First-principles data

triclinic La₁₂BiCuMg₅Pt₅O₃₆ (P-1, No. 2) by r2SCAN meta-GGA → computed electronic band gap 0.81 eV